Computed values

argutite (germanium dioxide), complex formed by a Si atom occupying a Ge lattice site and an Al atom occupying a Ge lattice site, charge 0, spin 1/2, about Cs symmetry, nucleus: O with 3 Ge at 1.89 to 1.90 Å, 2.7 Å from the atom with the most spin, mean of 2 alike by r²SCAN on HSE06 geometries (remark: in a test radical the isotropic part was over 25% off the all-electron value) => ¹⁷O Fermi contact term -2.49 MHz, electron–nuclear dipolar coupling constant T for ¹⁷O (A∥ = A$_{iso}$ + 2T) -4.80 MHz
beta-Ga2O3 (C2/m), F on O's site next to Mg on Ga's site, charge +1, spin 1/2, on the O site with 3 Ga at a mean 1.91 Å and the Ga site with 6 O at a mean 2.00 Å, about C1 symmetry, nucleus: O with 3 Ga at 1.84 to 1.97 Å, 3.04 Å from the atom with the most spin by PBEsol on HSE06 geometries => ¹⁷O Fermi contact term -4.43 MHz, electron–nuclear dipolar coupling constant T for ¹⁷O (A∥ = A$_{iso}$ + 2T) -8.94 MHz, ¹⁷O quadrupole coupling constant 3.95 MHz, Voronoi spin population of the atom 0.057 electrons
α-alumina, Ir atom occupying an Al lattice site, charge -2, spin 1, about C3 symmetry, nucleus: O with 4 Al at 1.80 to 2.08 Å, 4.25 Å from the atom with the most spin, mean of 3 alike by DD-PBE0 on HSE06 geometries (remark: this charge is never the stable one) => ¹⁷O Fermi contact term -2.08 MHz, electron–nuclear dipolar coupling constant T for ¹⁷O (A∥ = A$_{iso}$ + 2T) -0.27 MHz, ¹⁷O quadrupole coupling constant -2.26 MHz, Voronoi spin population of the atom 0.003 electrons
baddeleyite-type hafnium oxide, complex formed by a S atom occupying an O lattice site and a C atom occupying an O lattice site, charge +1, spin 1/2, on the O site with 3 Hf at a mean 2.08 Å and the O site with 3 Hf at a mean 2.08 Å, about C1 symmetry, nucleus: O with 3 Hf at 2.04 to 2.16 Å, 3.93 Å from the atom with the most spin by hybrid DFT (HSE06) => ¹⁷O Fermi contact term -5.92 MHz, electron–nuclear dipolar coupling constant T for ¹⁷O (A∥ = A$_{iso}$ + 2T) -3.32 MHz, ¹⁷O quadrupole coupling constant 1.13 MHz, EFG asymmetry parameter η 0.65, Voronoi spin population of the atom 0.021 electrons, l = 0 projected spin population in the atom's PAW sphere 0.001 electrons
α-quartz SiO2 (P3221), interstitial K, charge 0, spin 1/2, about C1 symmetry, nucleus: O with 2 Si at 1.61 to 1.74 Å and 1 K at 2.40 Å, 1.74 Å from the atom with the most spin by r²SCAN on HSE06 geometries (remark: this charge is never the stable one; in a test radical the isotropic part was over 25% off the all-electron value) => ¹⁷O Fermi contact term -35.6 MHz, electron–nuclear dipolar coupling constant T for ¹⁷O (A∥ = A$_{iso}$ + 2T) -2.52 MHz
ordered Hf$_{0.5}$Zr$_{0.5}$O$_2$ (Pc, No. 7), complex formed by a F atom occupying an O lattice site and a F atom occupying an O lattice site, polar orthorhombic phase, Hf and Zr in alternate (001) planes, charge -1, spin 1/2, on the O site with 1 Hf and 2 Zr at a mean 2.11 Å and the O site with 1 Hf and 2 Zr at a mean 2.11 Å, about C1 symmetry, nucleus: O with 2 Hf at 2.12 to 2.23 Å and 2 Zr at 2.12 to 2.26 Å, 3.85 Å from the atom with the most spin by DD-PBE0 on HSE06 geometries (remark: this charge is never the stable one) => ¹⁷O Fermi contact term -9.70 MHz, electron–nuclear dipolar coupling constant T for ¹⁷O (A∥ = A$_{iso}$ + 2T) -3.93 MHz, ¹⁷O quadrupole coupling constant -1.54 MHz, Voronoi spin population of the atom 0.059 electrons
MgO (Fm-3m), Li on Mg's site next to Na on Mg's site, charge 0, spin 1, about C2v symmetry, nucleus: O with 5 Mg at 2.07 to 2.13 Å and 1 Li at 2.11 Å, 3.02 Å from the atom with the most spin, mean of 2 alike by PBEsol on HSE06 geometries (remark: HSE06, which gave the structure, may spread the hole too far) => ¹⁷O Fermi contact term -2.15 MHz, electron–nuclear dipolar coupling constant T for ¹⁷O (A∥ = A$_{iso}$ + 2T) -5.14 MHz, ¹⁷O quadrupole coupling constant -1.10 MHz, Voronoi spin population of the atom 0.098 electrons
monoclinic zirconia, complex formed by a N atom occupying an O lattice site and a Mg atom occupying a Zr lattice site, charge 0, spin 1/2, on the O site with 3 Zr at a mean 2.09 Å, about C1 symmetry, nucleus: O with 3 Zr at 2.03 to 2.14 Å, 2.67 Å from the atom with the most spin by hybrid DFT (HSE06) => ¹⁷O Fermi contact term -12.2 MHz, electron–nuclear dipolar coupling constant T for ¹⁷O (A∥ = A$_{iso}$ + 2T) -5.58 MHz, ¹⁷O quadrupole coupling constant -0.59 MHz, EFG asymmetry parameter η 0.70, Voronoi spin population of the atom 0.033 electrons, l = 0 projected spin population in the atom's PAW sphere 0.002 electrons